DFT results

Formula	Symmetry	System	Method	Result
Li4TeO5	P-1, no. 2	-	DFT-r2SCAN	modulus of rigidity (G) 60 GPa; modulus of elasticity in tension 144 GPa
Ca3InP3	Pnma	-	HSEsol	theoretical band-gap energy 1.58 eV
Li4Ti3O8	C2	element: Li	the filling of voids (a learned potential's choice of filling)	lithium atoms accommodated per host formula unit 1
CrSbO4	I41md, no. 109	-	PBE+U	E_form -2.00 eV atom⁻¹
Ni6Sn2Si	P-62m, no. 189	-	DFT-r2SCAN	theoretical band-gap energy 0.00 eV
BaBeSi2O6	P1, no. 1	-	DFT-r2SCAN	density 4.12 g cm⁻³; energy relative to competing phases 50 meV atom⁻¹; cohesive energy of the solid 6.34 eV atom⁻¹
TiNbInB2	P3m1, no. 156	spin polarisation off	DFT-PBE	atomic volume 13.4 Å³ per atom
Ta4Co7Si6	Im-3m, no. 229	-	DFT-PBE	maximum magnetic moment on an individual atom 0.59 μB; magnetization 0.24 T; modulus of the electron spin polarization P(EF) 70 %; energy change from FM to the most stable non-FM ordering 28 meV per magnetic atom
ZrCoNiAl	F-43m, no. 216	-	DFT-r2SCAN	E_form -0.57 eV atom⁻¹
MoBP	P63/mmc	-	DFT-r2SCAN	density 6.75 g cm⁻³; energy relative to competing phases 1153 meV atom⁻¹; cohesive energy of the solid 4.49 eV atom⁻¹; D(EF) 0.67 per eV per atom
Al3SbTe6	P31m, no. 157	-	r²SCAN+rVV10	magnetization M 0.00 μB/atom
CsCl-type YTl	Pm-3m, no. 221	-	DFT-r2SCAN	modulus of rigidity (G) 20.8 GPa; modulus of elasticity in tension 56 GPa